First-principles data

Crystal & Case & Functional & Remark & Result \\
\hline
4H-SiC (P63mc) with a substitutional B concentration of 1.3×10²¹/cm³ (2.78% of C lattice sites) & periodic array of neutral dopants, site beside 4 Si (quasi-cubic), at the undoped r2SCAN lattice, a competing form, moved to the site beside 4 Si (hexagonal), site symmetry 3m & r2SCAN & not checked against measurements & energy relative to the preferred form with site symmetry 3m 0.05 eV; mean nearest-neighbor distance of B 1.934 Å; shortest nearest-neighbor distance of B 1.922 Å; longest nearest-neighbor distance of B 1.938 Å; displacement of B from the lattice site 0.02 Å; magnetic moment per dopant 0.67 μB \\
amorphous In-Ga-O with In:Ga = 1:1 & O atom (bonded to 2 In and 1 Ga at 1.86 to 2.18 Å), defect-free, quenched sample 3 & r2SCAN & such values missed their lab check; a learned potential made the glass & quadrupole coupling C_Q of ¹⁷O 6.00 MHz; field-gradient asymmetry η 0.42 \\
decomposition of adsorbed CH$_2$C(O)CHNC to adsorbed CH$_2$C(CH)O and adsorbed CN on the Cu(111) surface & - & harmonic transition-state theory on r²SCAN+rVV10//rev-vdW-DF2 & the same calculation in rev-vdW-DF2 missed its lab check on barriers & log10 of the forward rate constant in s⁻¹ (200 °C) 0.6; log10 of the forward rate constant in s⁻¹ (300 °C) 2.9; log10 of the forward rate constant in s⁻¹ (400 °C) 4.6; log10 of the backward rate constant in s⁻¹ (300 °C, per site at unit coverages) 3.9 \\
Si(100)-(2×1) with H-Si-Si-H surface dimers (one H per dimer atom) & reaction [C4H9O3P]H* + MoCl5 → [C4H9O3P]MoCl4* + HCl at a full inhibitor layer of butylphosphonic acid (bound by BuPO3H2 + H* → PC4H10O3* + H2; 5.1 per nm²), less one molecule per cell,, 1.18 nm² cell, gas at 10 Pa & transition-state theory on optB88-vdW//r²SCAN+rVV10 & not checked against measurements; from a constrained structure, not a true saddle; the true top may be higher; with estimated vibrations & log10 of the net rate per site in s⁻¹, ignoring competing reactions (250 °C) 0.2; log10 of the net rate per site in s⁻¹, ignoring competing reactions (400 °C) 0.1; log10 of the net rate per site in s⁻¹, ignoring competing reactions (550 °C) 0.1 \\
amorphous InGaZnO_x (In/Ga/Zn molar ratio 2/1/1) & O atom (bonded to 2 In, 1 Ga and 1 Zn; 3.51 Å from the defect) at an O vacancy (charge 0; the missing O was bonded to 3 In and 1 Zn; nearest metals Zn at 1.7 Å, In at 2.1 Å, In at 2.1 Å, In at 2.6 Å and In at 3.5 Å) & r2SCAN & such values missed their lab check; a learned potential made the glass & quadrupole coupling C_Q of ¹⁷O 3.32 MHz; field-gradient asymmetry η 0.54 \\
amorphous In-Ga-O with In:Ga = 1:2 & In atom (neighbours O at 2.07, 2.14, 2.18, 2.20, 2.32 and 2.52 Å; nearest metal Ga at 3.00 Å; 4.19 Å from the defect) at an O vacancy (charge +1; the missing O was bonded to 1 In and 3 Ga; nearest metals In at 2.0 Å, Ga at 2.1 Å, Ga at 2.2 Å, Ga at 2.4 Å and Ga at 3.1 Å) & HSE06 on r²SCAN geometries & not checked against measurements; a learned potential made the glass; this method's Ga and In couplings were 30 to 70% too small in two measured radicals; the isotropic part lacks core polarization; this form is never the stable one in HSE06 & isotropic ¹¹⁵In hyperfine coupling 94.0 MHz; principal ¹¹⁵In hyperfine value (smallest in size) 91.0 MHz; principal ¹¹⁵In hyperfine value (middle in size) 92.0 MHz; principal ¹¹⁵In hyperfine value (largest in size) 99.0 MHz \\
a vacancy of Al paired with O in place of N at the 180° domain wall on (21-30) in wurtzite AlN & an IDB* with a kink every 2½ cells, whose step moves those kinks, charge -2, defect at (0.333, 0.667, 0) and (-0.333, 0.333, 0) of the non-polar parent's cell, one defect per 82 Å² of wall & r²SCAN on r²SCAN+rVV10 geometries & not checked against measurements; uncorrected for its images' field, which can attract the wall & binding energy to the wall (positive if they attract) 0.556 eV; size of its energy difference between the two domains 0.000 eV \\
Pt (111), bare & reaction Mo(C6H6)2 → C12H11Mo* + H* (by C-H scission), 1.07 nm² cell, gas at 10 Pa & transition-state theory on r²SCAN+rVV10 & this method missed its lab check on sticking probabilities; assumes that the H is carried off; crowded by its periodic images; its electronic state is in doubt; the adsorbed molecule has a nearly broken bond & log10 of the net rate per site in s⁻¹, ignoring competing reactions (150 °C) -1.7; log10 of the net rate per site in s⁻¹, ignoring competing reactions (250 °C) 1.3; log10 of the net rate per site in s⁻¹, ignoring competing reactions (350 °C) 3.3; log10 of the net rate per site in s⁻¹, ignoring competing reactions (450 °C) 4.0 \\